First-principles data

Task: estimate the optB88-vdW result for the (0001) surface of Nb2V3Mo2 in R-3m (18.7 Å film) (remark: doubtful: it includes the strain energy of another functional's geometry).
Answer: γ_surf 3.02 J/m²

Q: What does r2SCAN+rVV10 give for the WCo₂Pt (100) surface in I4̄m2 (3.7 Å film) (remark: doubtful: it includes the strain energy of another functional's geometry)?
A: The γ_surf is 3.06 J/m².

Task: estimate the PBEsol result for the UPS (100) surface in P4/nmm (11.1 Å film).
Answer: γ_surf 1.43 J/m²

Task: estimate the r²SCAN result for the thallium(I) hexafluoroarsenate (112̄0) surface in R3̄ (7.6 Å film).
Answer: γ_surf 0.11 J/m²

Task: estimate the HSE06 result for the FeCoNi₄ (110) surface in Pmm2 (6.0 Å film) (remark: doubtful: it includes the strain energy of another functional's geometry).
Answer: γ_surf 1.70 J/m²

Task: estimate the HSE06 result for the (10-10) surface of Mg2LaAu4Zn in R-3m (6.5 Å film) (remark: doubtful: it includes the strain energy of another functional's geometry).
Answer: γ_surf 0.97 J/m²

Task: estimate the PBEsol result for the (001) surface of PtCu8 in I4/mmm (3.6 Å film).
Answer: γ_surf 1.86 J/m²

Task: estimate the LDA result for the (110) surface of AgBi2F8 in C2/m (7.0 Å film) (remark: doubtful: it includes the strain energy of another functional's geometry).
Answer: γ_surf 0.63 J/m²

Task: estimate the HISS+SOC result for the (100) surface of LaZnSi in I-4m2 (6.3 Å film) (remark: doubtful: it includes the strain energy of another functional's geometry).
Answer: γ_surf 1.35 J/m²

Q: What does HISS give for the PbN₃Br (010) surface in Pnma (4.2 Å film) (remark: doubtful: it includes the strain energy of another functional's geometry)?
A: The γ_surf is 0.07 J/m².

Q: What does HSE06 give for the (110) surface of Cs2BiF6 in Fm-3m (9.9 Å film) (remark: doubtful: it includes the strain energy of another functional's geometry)?
A: The γ_surf is 0.00 J/m².

Q: What does PBEsol give for the half-Heusler MnRhSb (110) surface (8.5 Å film)?
A: The γ_surf is 1.43 J/m².

Task: estimate the HSE06 result for the LaNiGe₃ (100) surface in I4mm (8.7 Å film) (remark: doubtful: it includes the strain energy of another functional's geometry).
Answer: γ_surf 0.86 J/m²

Task: estimate the PET-OMat-S (machine-learned potential) result for the Ba₃Ag₄Sn₂ (010) surface in C2/m (4.8 Å film).
Answer: γ_surf 0.48 J/m²

Task: estimate the r²SCAN result for the (110) surface of NiVO4 in C2/c (4.5 Å film).
Answer: γ_surf 0.44 J/m²

Task: estimate the PBEsol+D3(BJ) result for the KNa₂P (100) surface in Pmmn (14.7 Å film) (remark: doubtful: it includes the strain energy of another functional's geometry).
Answer: γ_surf 0.69 J/m²

Task: estimate the HSE06 result for the (110) surface of Ir3CuAl4 in P4/mmm (6.3 Å film) (remark: doubtful: it includes the strain energy of another functional's geometry).
Answer: γ_surf 2.01 J/m²

Task: estimate the GAM result for the KLaSSe (112̄0) surface in R3m (6.5 Å film) (remark: doubtful: it includes the strain energy of another functional's geometry).
Answer: γ_surf 0.60 J/m²

Q: What does HSE06 give for the mercuric selenide (110) surface in Pmn2₁ (7.8 Å film) (remark: doubtful: it includes the strain energy of another functional's geometry)?
A: The γ_surf is -0.05 J/m².

Task: estimate the PBEsol result for the (010) surface of HfTi4N5 in Immm (6.4 Å film).
Answer: γ_surf 1.51 J/m²

Q: What does vdW-DF-cx give for the CaLa₂Zn (001) surface in Immm (12.3 Å film) (remark: doubtful: it includes the strain energy of another functional's geometry)?
A: The γ_surf is 1.41 J/m².

Q: What does r²SCAN give for the NiBiSe (001) surface in P2₁3 (9.2 Å film)?
A: The γ_surf is 0.49 J/m².

Q: What does r²SCAN give for the trigonal dilithium hexafluorozirconate (101̄1) surface (6.3 Å film)?
A: The γ_surf is 0.43 J/m².

Q: What does HSE06 give for the Ba₂SnBi₂ (001) surface in Immm (5.1 Å film) (remark: doubtful: it includes the strain energy of another functional's geometry)?
A: The γ_surf is 0.69 J/m².

Task: estimate the HSE06 result for the MgAgCu₂ (100) surface in I4/mmm (3.8 Å film) (remark: doubtful: it includes the strain energy of another functional's geometry).
Answer: γ_surf 1.04 J/m²

Q: What does r²SCAN give for the (11-20) surface of NaLiO2 in P63/mmc (8.2 Å film)?
A: The γ_surf is 0.85 J/m².

Q: What does r²SCAN give for the CaZnSbH (112̄0) surface in R3̄m (6.5 Å film)?
A: The γ_surf is 0.57 J/m².

Q: What does PBEsol give for the Nb₂WTiO₈ (100) surface in Cmmm (3.4 Å film)?
A: The γ_surf is 1.38 J/m².

Task: estimate the r²SCAN result for the FeAlO₄ (110) surface in I4₁md (8.7 Å film) (remark: not the ground state; doubtful: it includes the strain energy of another functional's geometry).
Answer: γ_surf 1.07 J/m²

Q: What does PET-OMat-S (machine-learned potential) give for the ordered In₀.₂Ga₀.₈P₀.₄As₀.₆ (100) surface in I4̄m2 (8.0 Å film)?
A: The γ_surf is 0.58 J/m².

Task: estimate the LDA result for the Ti₃Nb₂Al₂ (0001) surface in R3̄m (13.3 Å film).
Answer: γ_surf 2.75 J/m²

Task: estimate the HSE06 result for the (100) surface of ThAsS in P4/nmm (4.0 Å film) (remark: doubtful: it includes the strain energy of another functional's geometry).
Answer: γ_surf 0.86 J/m²